Simulation summary

At the HSE06@PBE level, a two-dimensional (2D) nanosheet of platinum disulphide shows an electron affinity of 4.32 eV.